compound & space group & system & theory & result \\
\hline
ordered Sn0.25Ge0.75S0.5Se0.5 & Pm & +0.8% biaxial strain in the (001) plane & rev-vdW-DF2 & strain energy per atom 0.759 meV atom⁻¹; direction-averaged in-plane stress σip (positive for tension) 0.690 GPa \\
BiSbSeTe2 & - & sheet, -3% uniaxial strain along a shortest lattice vector & PET-OMat-S (machine-learned potential) & strain energy per atom 4.697 meV atom⁻¹; in-plane uniaxial stress (+ tensile, − compressive) -1.610 N/m \\
Mg3ZnO4 & R-3m & -1.5% biaxial strain in the (10-10) plane & rigid-ion Morse (force field) & strain energy per atom 4.825 meV atom⁻¹; direction-averaged in-plane stress σip (positive for tension) -5.612 GPa \\
zinc-blende ZnS & F-43m & +2% uniaxial strain along [111] & GGA-PBEsol & strain energy per atom 2.714 meV atom⁻¹; uniaxial tensile stress (negative in compression) 2.416 GPa \\
TaCo2 & Fd-3m & -1% biaxial strain in the (111) plane & PET-OMat-S (machine-learned potential) & strain energy per atom 3.448 meV atom⁻¹; direction-averaged in-plane stress σip (positive for tension) -4.481 GPa \\
NaBaTiBiO6 & F-43m & +2% uniaxial strain along [001] & GGA-PBEsol & strain energy per atom 3.886 meV atom⁻¹; uniaxial tensile stress (negative in compression) 4.711 GPa \\
Na2ClBr & R-3m & +1% biaxial strain in the (10-10) plane & PBE+D3(BJ) & strain energy per atom 0.647 meV atom⁻¹; direction-averaged in-plane stress σip (positive for tension) 0.436 GPa \\
ScBi2GaO6 & R3 & -1.5% uniaxial strain along [0001] & GGA-PBEsol & strain energy per atom 1.400 meV atom⁻¹; uniaxial tensile stress (negative in compression) -2.043 GPa \\
Cu2In2Se3S & C2 & +0.8% uniaxial strain along [010] & WC & strain energy per atom 0.155 meV atom⁻¹; uniaxial tensile stress (negative in compression) 0.261 GPa \\
wurtzite AlAs & P63mc & +2% biaxial strain in the (0001) plane & GFN1-xTB (tight binding) & strain energy per atom 7.205 meV atom⁻¹; direction-averaged in-plane stress σip (positive for tension) 2.563 GPa \\
Zr2PtNi & Amm2 & -1.5% biaxial strain in the (001) plane & PET-OMAD-S (machine-learned potential) & strain energy per atom 5.476 meV atom⁻¹; direction-averaged in-plane stress σip (positive for tension) -3.424 GPa \\
Mg2Cd2Se3Te & P3m1 & +3.6% biaxial strain in the (0001) plane & GGA-PBE & strain energy per atom 16.33 meV atom⁻¹; direction-averaged in-plane stress σip (positive for tension) 2.322 GPa \\